According to DFT-PBE, Sn3TiBa4O12 [#229] has a bulk modulus of 140 GPa.

According to DFT (LDA), GaAlNP [P3m1] has a bulk modulus of 125 GPa.

At the PET-OMAD-S (machine-learned potential) level, TiHf3C4 [#65] shows a bulk modulus of 234 GPa.

At the MACE-MPA-0 (machine-learned potential) level, LiGaAsI [R3m] shows a bulk modulus of 31 GPa.

At the PET-OMat-S+D3(BJ) (machine-learned potential) level, InScN2 [#25] shows a bulk modulus of 184 GPa.

According to DFT-PBEsol, In3AlS6 [#146] has a bulk modulus of 84 GPa.

At the PET-MAD-S 1.6 (machine-learned potential) level, Ga4Ta2ScYAs4 [#21] shows a bulk modulus of 111 GPa.

At the DFT-PBEsol level, Ga2AlPAs2 [I-4m2] shows a bulk modulus of 75 GPa.

According to MACE-MPA-0 (machine-learned potential), Al2Ga4AsP5 [#1] has a bulk modulus of 84 GPa.

According to MACE-MPA-0 (machine-learned potential), GeSnSi4N8 [#6] has a bulk modulus of 167 GPa.

According to DFT-PBEsol, Bi3Fe4V4As [#215] has a bulk modulus of 166 GPa.

At the r2SCAN+D3(BJ)-ATM level, InScYN3 [#44] shows a bulk modulus of 188 GPa.

At the DFT-PBEsol level, SnCuAg [#139] shows a bulk modulus of 89 GPa.

At the DFT-r2SCAN level, Al2SiO5 [#63] shows a bulk modulus of 237 GPa. Measurements on Al2SiO5 (sillimanite, Pnma) find a bulk modulus of 166.4 GPa (single crystal, Reuss average from single-crystal constants, Brillouin scattering).

At the EAM (force field) level, PdPtFe2 [#47] shows a bulk modulus of 187 GPa.

At the SevenNet-0 (machine-learned potential) level, YGe2TaO8 [#82] shows a bulk modulus of 194 GPa.

At the Stillinger-Weber (force field) level, Hg4SeTeS2 [#25] shows a bulk modulus of 56 GPa.

According to PET-OMAD-S+D3(BJ) (machine-learned potential), AlB3P4 [P-43m] has a bulk modulus of 137 GPa.

According to EAM (force field), Au7Pd [#225] has a bulk modulus of 171 GPa.

At the PET-OMat-S+D3(BJ) (machine-learned potential) level, Hf3ZrSe8 [P-3m1] shows a bulk modulus of 40 GPa.

According to MEAM (force field), Ni2Co2Fe [#139] has a bulk modulus of 219 GPa.

At the MEAM (force field) level, Cu3Ni [Pm-3m] shows a bulk modulus of 154 GPa.

At the SevenNet-0 (machine-learned potential) level, GaMg2CuS4 [#121] shows a bulk modulus of 62 GPa.

According to BLYP+D3, Rb2Mg2Br3I3 [P-6m2] has a bulk modulus of 21 GPa.